We ran r²SCAN+rVV10 on a Ge atom (in GeH2; bonded to 2 H, and to O and Si of the surface) of reacted GeH2 (turned into GeH3O (with OH from the slab, on Si)) on α-cristobalite SiO2(101) with 4.9 single silanols per nm² (coverage 0.61 per nm²) (remark: other products may be lower) and found that its shortest Ge-H bond distance is 1.52 Å, its longest Ge–H bond length is 1.53 Å, its d(Ge–O_surf) is 1.82 Å, its d(Ge–Si_surf) is 2.38 Å and its height relative to the topmost heavy atom of the surface before adsorption is 0.5 Å.
We ran RPBE//rev-vdW-DF2 on C₂H₂(ads) → 2 CH(ads) on Mo₃Si(110) with Si termination (remark: not checked against measurements) and found that its reaction energy E_rxn, non-interacting separate adsorbates is 0.45 eV.
We ran ωB97M(2)//PBE0-D3(BJ) on the gas-phase reaction Mn(acac)2 + H2O → Mn(OH)(acac) + Hacac (acac: acetylacetonato) (remark: not checked against measurements) and found that its 298 K reaction enthalpy is 108.7 kJ/mol.
When gaseous Cu(N2) (name: (dinitrogen)copper) is calculated with binary-encounter-Bethe (BEB) theory on Hartree-Fock orbitals with an ωB97M-V threshold (remark: not checked against measurements; Hartree-Fock's electronic state may differ from DFT's), the total electron-impact ionization cross section at 8 eV is 0.104 Å², the total electron-impact ionization cross section at 10 eV is 0.590 Å², the total electron-impact ionization cross section at 12 eV is 0.991 Å², the total electron-impact ionization cross section at 15 eV is 1.56 Å², the total electron-impact ionization cross section at 20 eV is 2.59 Å² and the total electron-impact ionization cross section at 30 eV is 4.29 Å².